Calculated properties

| Compound | Symmetry | Method | Magnetic moment [μB per atom] |
|---|---|---|---|
| ordered Cd0.5Zn0.5B2S4 | P-4, #81 | DFT (r2SCAN) | 0.00 |
| LiH2(BH4) | I4_1md, #109 | hybrid DFT (HSE06) | 0.00 |
| MnCoNi2 | P4/mmm, #123 | DFT (r2SCAN) | 1.72 |
| Hf2Zr3Au3B | P6_3/mcm, #193 | r2SCAN+rVV10 | 0.00 |
| (SCl2)(POCl3) | P1 | r2SCAN+D4 | 0.00 |
| BaB4O7 | Pmn21 | DFT (r2SCAN) | 0.00 |
| lutetium tellurate | P321, #150 | r2SCAN+rVV10 | 0.00 |
| BaMn2N2 | I4/mmm, #139 | hybrid DFT (HSE06) | 0.00 |